First-principles data

Compound, System, Functional, Remark, "Et − Ev (0/-1), a-InGaZn4O7 [eV]", "Et − Ev (0/-2), a-InGaZn4O7 [eV]"
O vacancy with added NH near the a-Al2O3/a-InGaZn4O7 interface, 0.2 Å into the a-Al2O3 from interface 1, HSE06, one site in one model; one charge is only metastable; the passivant doesn't stay bonded at the defect; this method missed its lab check, 5.44, 3.76